Calculated properties

- ordered In0.25Ga0.25Al0.5N in I-42m, Mg(Al), site fraction 1/8: r2SCAN a 4.585 Å, c 9.110 Å, mean distance between the dopant and its 4 nearest neighbours 2.062 Å, per-atom volume change ΔV/V0 1.472 %
- IrNpSn(10-10) slab in P-62m, 19.0 Å slab: LDA magnetic moment per atom 1.13 μ_B/atom
- AlGaInP3 in Cmc2_1: GAM (remark: doubtful: it includes the strain energy of another functional's geometry) formation energy from the elements -0.13 eV atom⁻¹
- ordered Mg0.75Cd0.25Se in P-43m: HSE06 theoretical density 3.854 g/cc, nearest-neighbor distance averaged over all atoms 2.589 Å, a 6.000 Å, average distance from Cd to its 4 nearest neighbors 2.655 Å, average distance from Mg to its 4 nearest neighbors 2.579 Å
- Mg3Sn2ZnO6 in Pm: DD-r2SCANH calculated maximum gap around the Fermi energy 3.683 eV, calculated highest occupied to lowest unoccupied eigenvalue gap 3.683 eV
- GeO2 in Pna21, (100) surface, 5.2 Å film: HSEsol electron affinity χ 3.97 eV
- CHf2NZr2 in Cmmm, Se(N), site fraction 1/4: r2SCAN electronic DOS in a window of about ±0.4 eV centered on the Fermi energy 0.464 states/eV per atom
- Sb5ScY4, (100) thin film, thickness ≈ 14 Å, indexed as {310} in the underlying cubic cell, Lu substituted for the outermost Y: r2SCAN workfunction 4.27 eV